Simulation summary

Lu$_{2}$Co$_{3}$Ga(10$\bar{1}$1) surface (P6$_{3}$/mmc) by DFT-r2SCAN → surface energy γ 1.79 J/m^2
YBi$_{2}$O$_{6}$(102) surface (I4/mmm) by r2SCAN+rVV10 → surface energy γ 0.90 J/m^2